HSE06 gives the (001) surface of Ba5P4 (space group Cmce) (16.7 Å film) a computed band gap of 1.22 eV. GW (G0W0 from r2SCAN) gives Pb4 Se3 Sn4 Te5 (space group Cm, monoclinic) (remark: doubtful: the k-points may have missed a band edge, or a crossing of bands) a computed band gap of 0.74 eV. HSE06 gives Ag3 Au1 K4 S8 Zr2 (space group C2, monoclinic) a computed band gap of 2.63 eV. MGGAC gives the (001) surface plane of Al12 Ni1 (space group Im-3, cubic) (11.2 Å slab) a computed band gap of 0.00 eV. SG4 gives the (010) surface plane of Ca1 Pb4 S5 (space group Immm, orthorhombic) (8.8 Å slab) a computed band gap of 1.01 eV. SCAN+rVV10 gives B4 Ca1 Co4 Sr1 (space group F222, orthorhombic) a computed band gap of 0.00 eV. WC predicts that Pd1 Ru4 Si5 (space group P4/mmm, tetragonal) has a computed band gap of 0.00 eV. PBEsol predicts that the (110) surface of Ga3As2Sb (space group Cmc21) (8.1 Å film) has a computed band gap of 1.18 eV. HSE06 predicts that I3 Np1 (space group P6₃/m, hexagonal) (remark: not the ground state) has a computed band gap of 2.72 eV. DD-r2SCANH predicts that As1 P1 S1 Te2 (space group C2/m, monoclinic) has a computed band gap of 0.64 eV. r2SCAN+SOC predicts that the (11-20) surface plane of Hf1 N4 Ti1 V2 (space group R3m, rhombohedral) (4.5 Å slab) has a computed band gap of 0.00 eV. HSE06 gives the (11-20) surface plane of Au1 Sb1 (space group R-3m, rhombohedral) (8.2 Å slab) a computed band gap of 0.00 eV. HSE06 gives Cr1 Mn1 Ti1 V1 (space group P4mm, tetragonal) a computed band gap of 0.00 eV. DD-RSH-CAM predicts that MgAl2S2Se2 (space group P1) has a computed band gap of 4.68 eV. LDA gives the (11-20) surface plane of C2 Ga1 Ge1 Mo4 (space group P-6m2, hexagonal) (4.6 Å slab) a computed band gap of 0.00 eV. HSE06 predicts that O6 Ru2 Zn1 (space group P4₂/mnm, tetragonal) (remark: doubtful: the run may have ended in a false, metastable or unconverged electronic or spin state) has a computed band gap of 0.00 eV.